Computed values

According to scalar-relativistic r2SCAN, an isolated pair of neutral Nb and Bi atoms (lowest electronic state found) has an E(HOMO) at a distance of 1.5 Å of -3.45 eV, an E(HOMO) at a distance of 1.6 Å of -3.91 eV, an E(HOMO) at a distance of 1.8 Å of -4.15 eV, an E(HOMO) at a distance of 2 Å of -4.42 eV, an E(HOMO) at a distance of 2.2 Å of -4.80 eV and an E(HOMO) at a distance of 2.4 Å of -4.88 eV.

According to scalar-relativistic r2SCAN, an isolated pair of neutral Mg and Ga atoms (lowest electronic state found) has an E(HOMO) at a distance of 1.8 Å of -4.34 eV, an E(HOMO) at a distance of 2 Å of -4.18 eV, an E(HOMO) at a distance of 2.2 Å of -3.90 eV, an E(HOMO) at a distance of 2.4 Å of -3.69 eV and an E(HOMO) at a distance of 2.6 Å of -3.52 eV.

According to scalar-relativistic r2SCAN, a single gas-phase pair of neutral He and Os atoms (lowest electronic state found) has an E(HOMO) at a distance of 0.1 Å of -6.01 eV, an E(HOMO) at a distance of 0.125 Å of -5.90 eV, an E(HOMO) at a distance of 0.15 Å of -5.76 eV, an E(HOMO) at a distance of 0.2 Å of -5.54 eV, an E(HOMO) at a distance of 0.25 Å of -5.38 eV and an E(HOMO) at a distance of 0.3 Å of -5.17 eV.

At the scalar-relativistic r2SCAN level, a single gas-phase pair of neutral Cd and Ta atoms (lowest electronic state found) shows an E(HOMO) at a distance of 2.6 Å of -3.60 eV and an E(HOMO) at a distance of 2.8 Å of -3.54 eV.

According to scalar-relativistic r2SCAN, a single gas-phase pair of neutral N and Pd atoms (lowest electronic state found) has an E(HOMO) at a distance of 0.45 Å of -5.22 eV, an E(HOMO) at a distance of 0.5 Å of -4.97 eV, an E(HOMO) at a distance of 0.6 Å of -4.32 eV, an E(HOMO) at a distance of 0.7 Å of -4.07 eV, an E(HOMO) at a distance of 0.8 Å of -4.03 eV and an E(HOMO) at a distance of 0.9 Å of -4.12 eV.

At the scalar-relativistic r2SCAN level, a single gas-phase pair of neutral Ti and Zn atoms (lowest electronic state found) shows an E(HOMO) at a distance of 0.2 Å of -3.93 eV, an E(HOMO) at a distance of 0.25 Å of -5.60 eV, an E(HOMO) at a distance of 0.3 Å of -5.69 eV, an E(HOMO) at a distance of 0.35 Å of -4.17 eV, an E(HOMO) at a distance of 0.4 Å of -4.50 eV and an E(HOMO) at a distance of 0.45 Å of -5.29 eV.

According to scalar-relativistic r2SCAN, a single gas-phase pair of neutral B and Cd atoms (lowest electronic state found) has an E(HOMO) at a distance of 0.4 Å of -4.75 eV, an E(HOMO) at a distance of 0.45 Å of -4.84 eV, an E(HOMO) at a distance of 0.5 Å of -4.07 eV, an E(HOMO) at a distance of 0.6 Å of -4.84 eV, an E(HOMO) at a distance of 0.7 Å of -4.71 eV and an E(HOMO) at a distance of 0.8 Å of -4.80 eV.

According to scalar-relativistic r2SCAN, an isolated pair of neutral Ar and Lu atoms (lowest electronic state found) has an E(HOMO) at a distance of 0.3 Å of -3.46 eV, an E(HOMO) at a distance of 0.35 Å of -2.67 eV, an E(HOMO) at a distance of 0.4 Å of -2.83 eV, an E(HOMO) at a distance of 0.45 Å of -3.22 eV, an E(HOMO) at a distance of 0.5 Å of -3.17 eV and an E(HOMO) at a distance of 0.6 Å of -3.21 eV.

According to scalar-relativistic r2SCAN, a single gas-phase pair of neutral Ne and Tl atoms (lowest electronic state found) has an E(HOMO) at a distance of 0.25 Å of -2.64 eV, an E(HOMO) at a distance of 0.3 Å of -2.48 eV, an E(HOMO) at a distance of 0.35 Å of -3.44 eV, an E(HOMO) at a distance of 0.4 Å of -4.87 eV, an E(HOMO) at a distance of 0.45 Å of -5.34 eV and an E(HOMO) at a distance of 0.5 Å of -5.35 eV.

At the scalar-relativistic r2SCAN level, a single gas-phase pair of neutral He and Ga atoms (lowest electronic state found) shows an E(HOMO) at a distance of 1.3 Å of -3.48 eV, an E(HOMO) at a distance of 1.4 Å of -3.38 eV, an E(HOMO) at a distance of 1.5 Å of -3.31 eV, an E(HOMO) at a distance of 1.6 Å of -3.26 eV, an E(HOMO) at a distance of 1.8 Å of -3.19 eV and an E(HOMO) at a distance of 2 Å of -3.16 eV.

At the scalar-relativistic r2SCAN level, a single gas-phase pair of neutral Ne and Ti atoms (lowest electronic state found) shows an E(HOMO) at a distance of 2.6 Å of -2.71 eV and an E(HOMO) at a distance of 2.8 Å of -2.74 eV.

According to scalar-relativistic r2SCAN, a single gas-phase pair of neutral Kr and Nb atoms (lowest electronic state found) has an E(HOMO) at a distance of 0.3 Å of -4.26 eV, an E(HOMO) at a distance of 0.35 Å of -4.03 eV, an E(HOMO) at a distance of 0.4 Å of -4.38 eV, an E(HOMO) at a distance of 0.45 Å of -5.54 eV, an E(HOMO) at a distance of 0.5 Å of -4.96 eV and an E(HOMO) at a distance of 0.6 Å of -4.10 eV.

According to scalar-relativistic r2SCAN, a single gas-phase pair of neutral Co and Cs atoms (lowest electronic state found) has an E(HOMO) at a distance of 2.2 Å of -3.23 eV and an E(HOMO) at a distance of 2.4 Å of -3.19 eV.

At the scalar-relativistic r2SCAN level, a single gas-phase pair of neutral Mg and Sb atoms (lowest electronic state found) shows an E(HOMO) at a distance of 1.2 Å of -5.85 eV, an E(HOMO) at a distance of 1.3 Å of -5.67 eV, an E(HOMO) at a distance of 1.4 Å of -5.49 eV, an E(HOMO) at a distance of 1.5 Å of -5.30 eV, an E(HOMO) at a distance of 1.6 Å of -5.35 eV and an E(HOMO) at a distance of 1.8 Å of -4.93 eV.

At the scalar-relativistic r2SCAN level, a single gas-phase pair of neutral Mo and Au atoms (lowest electronic state found) shows an E(HOMO) at a distance of 0.35 Å of -2.22 eV, an E(HOMO) at a distance of 0.4 Å of -3.15 eV, an E(HOMO) at a distance of 0.45 Å of -3.32 eV, an E(HOMO) at a distance of 0.5 Å of -3.22 eV, an E(HOMO) at a distance of 0.6 Å of -3.32 eV and an E(HOMO) at a distance of 0.7 Å of -4.40 eV.

According to scalar-relativistic r2SCAN, a single gas-phase pair of neutral Mg and In atoms (lowest electronic state found) has an E(HOMO) at a distance of 1.1 Å of -5.18 eV, an E(HOMO) at a distance of 1.2 Å of -5.22 eV, an E(HOMO) at a distance of 1.3 Å of -5.04 eV, an E(HOMO) at a distance of 1.4 Å of -4.88 eV, an E(HOMO) at a distance of 1.5 Å of -4.74 eV and an E(HOMO) at a distance of 1.6 Å of -4.60 eV.

At the scalar-relativistic r2SCAN level, a single gas-phase pair of neutral Na and La atoms (lowest electronic state found) shows an E(HOMO) at a distance of 1.1 Å of -2.66 eV, an E(HOMO) at a distance of 1.2 Å of -3.56 eV, an E(HOMO) at a distance of 1.3 Å of -3.33 eV, an E(HOMO) at a distance of 1.4 Å of -3.13 eV, an E(HOMO) at a distance of 1.5 Å of -3.11 eV and an E(HOMO) at a distance of 1.6 Å of -3.17 eV.

According to scalar-relativistic r2SCAN, a single gas-phase pair of neutral Ca and Os atoms (lowest electronic state found) has an E(HOMO) at a distance of 1.3 Å of -4.75 eV, an E(HOMO) at a distance of 1.4 Å of -4.00 eV, an E(HOMO) at a distance of 1.5 Å of -3.46 eV, an E(HOMO) at a distance of 1.6 Å of -3.08 eV, an E(HOMO) at a distance of 1.8 Å of -3.87 eV and an E(HOMO) at a distance of 2 Å of -3.38 eV.

According to scalar-relativistic r2SCAN, an isolated pair of neutral Xe and Bi atoms (lowest electronic state found) has an E(HOMO) at a distance of 4 Å of -5.39 eV.

At the scalar-relativistic r2SCAN level, a single gas-phase pair of neutral B and Br atoms (lowest electronic state found) shows an E(HOMO) at a distance of 0.4 Å of -2.67 eV, an E(HOMO) at a distance of 0.45 Å of -2.69 eV, an E(HOMO) at a distance of 0.5 Å of -2.70 eV, an E(HOMO) at a distance of 0.6 Å of -2.61 eV, an E(HOMO) at a distance of 0.7 Å of -2.37 eV and an E(HOMO) at a distance of 0.8 Å of -3.27 eV.

At the scalar-relativistic r2SCAN level, a single gas-phase pair of neutral Ca and Y atoms (lowest electronic state found) shows an E(HOMO) at a distance of 0.6 Å of -4.25 eV, an E(HOMO) at a distance of 0.7 Å of -3.81 eV, an E(HOMO) at a distance of 0.8 Å of -3.97 eV, an E(HOMO) at a distance of 0.9 Å of -4.52 eV, an E(HOMO) at a distance of 1 Å of -4.12 eV and an E(HOMO) at a distance of 1.1 Å of -4.12 eV.

At the scalar-relativistic r2SCAN level, a single gas-phase pair of neutral Fe and Br atoms (lowest electronic state found) shows an E(HOMO) at a distance of 2 Å of -4.38 eV.

At the scalar-relativistic r2SCAN level, a single gas-phase pair of neutral S and Tc atoms (lowest electronic state found) shows an E(HOMO) at a distance of 1.2 Å of -3.88 eV, an E(HOMO) at a distance of 1.3 Å of -4.13 eV, an E(HOMO) at a distance of 1.4 Å of -4.23 eV, an E(HOMO) at a distance of 1.5 Å of -4.26 eV, an E(HOMO) at a distance of 1.6 Å of -4.46 eV and an E(HOMO) at a distance of 1.8 Å of -4.76 eV.

At the scalar-relativistic r2SCAN level, a single gas-phase pair of neutral V and Sb atoms (lowest electronic state found) shows an E(HOMO) at a distance of 1.2 Å of -4.20 eV, an E(HOMO) at a distance of 1.3 Å of -3.72 eV, an E(HOMO) at a distance of 1.4 Å of -3.87 eV, an E(HOMO) at a distance of 1.5 Å of -4.29 eV, an E(HOMO) at a distance of 1.6 Å of -4.06 eV and an E(HOMO) at a distance of 1.8 Å of -4.46 eV.